{"formula": "ReSnTeS2Se", "sg": "Cm", "xc": "r2SCAN+rVV10", "mean Re-site bond distance (CN = 6) [angstrom]": 2.532}
{"formula": "ReSn3S6Se2", "sg": "Pm, monoclinic", "xc": "rev-vdW-DF2", "mean Re-site bond distance (CN = 6) [angstrom]": 2.453}
{"formula": "Re4S2Te3Se3", "sg": "Pm, monoclinic", "xc": "r2SCAN+rVV10", "mean Re-site bond distance (CN = 6) [angstrom]": 2.573}
{"formula": "Re3S3Se2Te", "sg": "Cm", "xc": "r2SCAN+D3(BJ)", "mean Re-site bond distance (CN = 6) [angstrom]": 2.491}